r²SCAN+rVV10 predicts that LaInSe (space group P4/nmm) has a G-modulus of 17 GPa and an E of 45 GPa. r²SCAN+rVV10 gives Th2CdZnAs2N2 (space group P4/nmm) a G-modulus of 48 GPa and an E of 120 GPa. r²SCAN gives La2Po2O7 (space group Fd-3m) a G-modulus of 67 GPa and an E of 172 GPa. r²SCAN+rVV10 gives ZnInAl2AsSe4 (space group P1) a G-modulus of 26 GPa and an E of 65 GPa.